First-principles data

When Ag2 Pt2 Sc1 Y1 [Pm] is calculated with BEEF-vdW, the density of states N(E) averaged over approximately E$_F$ ± 0.4 eV is 0.510 states/eV per atom. When an aluminum-on-magnesium substitution (13-fold site) in Cu1 Mg5 Pd2 [Pbam] (1 of 20 replaced) is calculated with hybrid DFT (HSE06), the density of states N(E) averaged over approximately E$_F$ ± 0.4 eV is 0.288 states/eV per atom. We ran HSEsol on Nb2 Ni1 Si2 [Immm] and found that its density of states N(E) averaged over approximately E$_F$ ± 0.4 eV is 0.232 states/eV per atom. We ran DFT (PBEsol) on a lithium-on-zinc substitution in Nb1 Pd5 Zn1 [P4/mmm] (1 of 4 replaced) and found that its density of states N(E) averaged over approximately E$_F$ ± 0.4 eV is 0.396 states/eV per atom.